{"compound": "CdO₆Sr₂U", "space_group": "Fm-3m, cubic", "method": "SevenNet-l3i5 (machine-learned potential)", "volume per atom [Å³ per atom]": 16.0}
{"compound": "Cs₂H₆LiMn", "space_group": "P-3m1, trigonal", "method": "DFT (PBEsol)", "volume per atom [Å³ per atom]": 15.7}